low-density a-InGaZnO4 (ρ = 4.75 g/cm³), Ga atom (bonded to 4 O; 3.96 Å from the defect) at an O vacancy holding two H (charge 0; as two H on metals; the missing O was bonded to 1 In and 3 Zn; nearest metals Zn at 1.9 Å, In at 2.0 Å, Zn at 2.1 Å, Zn at 2.9 Å and Zn at 3.1 Å) by HSE06 on r2SCAN geometries (remark: such values missed their lab check; a learned potential made the glass) => ⁷¹Ga NMR quadrupolar coupling parameter C_Q 16.4 MHz